Simulation summary

Calculations on Mn3Co4Al in I4/mmm with r2SCAN+DMFT at 600 K with a fixed double counting, paramagnetic, with an assumed rate for phonons yield a ρ_DMFT(600 K) of 148 μΩ cm and a DMFT Seebeck coefficient at 600 K of 16.3 uV/K.

With r2SCAN+rVV10, we obtain for the BaCa2Sb2(10-11) surface in P-3m1 an E_surf of 0.51 J m⁻².

Calculations on Zr4C2O in C2/m with DFT-r2SCAN yield a ρ of 6.61 g/cm3, a signed distance to the hull of all other phases (positive above) of 55 meV per atom and an electronic density of states at the Fermi level N(EF) of 0.35 per eV per atom.

With DFT-r2SCAN, we obtain for Sc4CoNi2 in R-3m an E_f of -0.32 eV atom⁻¹.